Computed values

| compound | space group | system | theory | remark | a$_{iso}$(²⁷Al) [MHz] | ²⁷Al anisotropic hyperfine constant b (A∥ = a + 2b) [MHz] |
|---|---|---|---|---|---|---|
| α-aluminum(III) oxide | #167 | hafnium substitutional on aluminum, charge 0, spin 1/2, about C3 symmetry, nucleus: Al with 6 O at 1.86 to 2.00 Å, 2.78 Å from the atom with the most spin | PBEsol on HSE06 geometries | the isotropic part lacks core polarization | 2.25 | 1.27 |